Calculated properties

Hg2Zn2Se2TeS (space group R3m), (11-20) surface, 4.3 Å film | GGA-PBE | VBM depth below vacuum 5.6 eV
LiScBi₂O₇ (lithium scandium bismuth oxide) (space group C2), N-on-O substitution (NO) (site 3 of 4), 7.14% N doping | GGA-PBE | cell spin magnetic moment 1 μB | largest on-site spin moment 0.672 μB
SrZn₂N₂ (strontium zinc nitride) (space group P2/m), (110)-oriented surface, 7.6-Å-thick slab | vdW-DF (remark: doubtful: it includes the strain energy of another functional's geometry) | surface energy per unit area 0.5 J m⁻²
Sc₃Hf₃FeTe₂ (scandium hafnium iron telluride) (space group Amm2) | MACE-MPA-0 (machine-learned potential) | enthalpy of formation -0.5 eV atom⁻¹
ilmenite-type zinc metastannate (0001) surface (space group R3̄), 14.3-Å-thick slab | PET-OMat-S (machine-learned potential) | surface energy per unit area 0.4 J m⁻²
GaSe (gallium selenide) (space group C2/m), 2D sheet, 3 ML | rev-vdW-DF2 | conduction band minimum below the vacuum level 4.3 eV [experimental value: GaSe (phase not stated): electron affinity 3.35 eV]
PbF₂ (lead fluoride) (space group Immm), Cu-on-Pb substitution (CuPb), +1.6% biaxial strain in the (110) plane, 1/8 doping | r²SCAN | largest on-site spin moment 0.778 μB
BaSrHf₂O₆ (barium strontium hafnium oxide) (space group Cmmm), neutral Hf-site vacancy (VHf), 30-atom simulation cell, with respect to the elemental phases | SevenNet-0+D3(BJ) (machine-learned potential) | energy of formation 16.8 eV
AlSb (aluminum antimonide), (110) slab, thickness t ≈ 13 Å | r2SCAN+rVV10 | VBM depth below vacuum 5.1 eV
Rh₂Ta₂TeS₇, 2D sheet | GGA-PBE | enthalpy of formation -0.8 eV atom⁻¹
Rh₂O₃ (rhodium(III) oxide) (space group R3̄c), neutral O-site vacancy (VO), 40-atom cell, Rh-rich growth conditions | GGA-PBE | energy of formation 1.5 eV
W₃TeS₅, 2D sheet | PET-OMat-S (machine-learned potential) | highest zone-center phonon frequency of the computed cell 412.3 cm^-1
MoAsBr, Se substituting for Br in a sheet, 1 in 12 | HSEsol (remark: doubtful) | conduction band minimum below the vacuum level 5.9 eV
Cd₂GeSiO₆ (space group R3), Sb-on-Si substitution (SbSi), 1 out of 4 | r²SCAN (remark: doubtful) | energy of substitution 5.1 eV
ZnBi₂Se₄ (zinc bismuth selenide) (space group R3̄m), 2D sheet, thickness 1 layer | PBE+D3(BJ) | energy of cleavage 0.4 J m⁻²
LaB2O4Br (space group P-1) | r²SCAN | volume per atom 14 Å3/atom
Mg₃HgS₂Se₂ (112̄0) surface (space group P3m1), 4.1-Å-thick slab | GGA-PBEsol | computed direct band gap 2.555 eV
GaAlN2 (space group P3m1), (11-20) surface, 6.3 Å film | LDA | conduction band minimum below the vacuum level 4.0 eV
HfTi₂TaSi₈ (hafnium titanium tantalum silicide) (space group Pm), Pb-on-Ti substitution (PbTi) (site 2 of 2), 1 out of 4 | GGA-PBEsol | average DOS within approximately ±0.4 eV of the Fermi level 0.360 states/eV per atom
CoPt intermetallic, (112̄0) slab, approx. thickness: 8 Å, orientation: {110} (parent cubic basis) | r²SCAN | E_vac − E_F 4.8 eV
TaHfSe₃Te (space group Pm), Cl-on-Se substitution (ClSe) (site 4 of 6), 1 out of 12 | r2SCAN+D3(BJ) | a-axis lattice constant 6.333 Å | lattice constant b 3.643 Å | c lattice constant 12.76 Å | average nearest-neighbor distance at the 3-coordinate dopant site 2.635 Å | volume change per atom -0.347 %
BiNbTe₄ (bismuth niobium telluride) (space group Pmn2₁), (100)-oriented surface, 5.7-Å-thick slab | GGA-PBEsol | VBM depth below vacuum 4.9 eV
NbSSe, Ta substituting for Nb in a sheet, under +1% of biaxial strain in its plane, 14.3% Ta | GGA-PBE | thickness between the outermost atoms 3.232 Å | average nearest-neighbor distance at the 6-coordinate dopant site 2.550 Å | change in the in-plane area per atom 0.000 %
Na5MgAg2O4 (space group C2), far pair | PET-OMAD-S (machine-learned potential) | defect–defect interaction energy (negative if attractive) 1.060 eV